Simulation summary

Q: What does vdW-DF-cx give for Ti₄Nb₄Se₃S in I4mm (remark: doubtful: it includes the strain energy of another functional's geometry)?
A: The enthalpy of mixing ΔH_mix from the P4/nmm end members TiNbSe and TiNbS is 4.052 meV atom⁻¹.